{"formula": "GaBO3", "sg": "P21", "case": "temperature: 300", "xc": "Boltzmann equation in PET-MAD, on a structure that the potential relaxed and DFT didn't", "share of the lattice thermal conductivity that is tunnelling between modes at 300 K by the Boltzmann equation in a learned potential [%]": 1.87, "share of the heat-carrying phonons' scattering that is by four-phonon collisions at 300 K by the Boltzmann equation in a learned potential [%]": 8.8, "free path beyond which half of the heat is carried at 300 K by the Boltzmann equation in a learned potential [nm]": 61.0, "lattice thermal conductivity along a at 300 K by the Boltzmann equation in a learned potential [W/(m K)]": 10.81, "lattice thermal conductivity along b at 300 K by the Boltzmann equation in a learned potential [W/(m K)]": 11.41, "lattice thermal conductivity along c at 300 K by the Boltzmann equation in a learned potential [W/(m K)]": 8.58}